hafnium tantalum nitride Hf$_{4}$TaN$_{4}$ (space group I4/m), (001) facet, slab thickness = 9.1 Å by DFT (r2SCAN) -> mean nearest-neighbour distance 2.179 Å, vertical distance between the film's topmost and bottommost nuclei 6.960 Å, minimum distance between any two atoms 2.156 Å
MgIr2In (space group Fm-3m), (110) surface, 11.1 Å film by DFT (r2SCAN) -> mean nearest-neighbour distance 2.686 Å, vertical distance between the film's topmost and bottommost nuclei 9.377 Å, minimum distance between any two atoms 2.605 Å
intermetallic Y$_{3}$FeAg (space group P2$_{1}$/m), (010) facet, slab thickness = 5.7 Å by DFT (r2SCAN) -> mean nearest-neighbour distance 2.602 Å, vertical distance between the film's topmost and bottommost nuclei 4.271 Å, minimum distance between any two atoms 2.236 Å
cobalt nickel telluride Co$_{2}$NiTe$_{6}$ (space group P$\bar{3}$1m), two-dimensional crystal, 1L by r2SCAN+rVV10 -> mean nearest-neighbour distance 2.539 Å, thickness between the outermost atoms 2.885 Å, a 6.280 Å
HfZr3VN5 (space group I4mm), (110) surface, 6.7 Å film by DFT (r2SCAN) (remark: not the ground state) -> mean nearest-neighbour distance 2.164 Å, vertical distance between the film's topmost and bottommost nuclei 4.765 Å, minimum distance between any two atoms 1.934 Å
niobium sulfide Nb$_{5}$S$_{2}$ (space group I4/mmm), (110) facet, slab thickness = 4.7 Å by DFT (r2SCAN) -> mean nearest-neighbour distance 2.535 Å, vertical distance between the film's topmost and bottommost nuclei 2.976 Å, minimum distance between any two atoms 2.503 Å
Ga$_{6}$Se$_{5}$S (space group Cm), two-dimensional crystal, 2 monolayers by r2SCAN+D3(BJ) -> mean nearest-neighbour distance 2.418 Å, thickness between the outermost atoms 12.79 Å, average layer spacing d$_{avg}$ 7.992 Å
intermetallic Ti$_{3}$RhPt$_{2}$ (space group P4/mmm), (101) facet, slab thickness = 10.9 Å by DFT (r2SCAN) -> mean nearest-neighbour distance 2.637 Å, vertical distance between the film's topmost and bottommost nuclei 10.60 Å, minimum distance between any two atoms 2.474 Å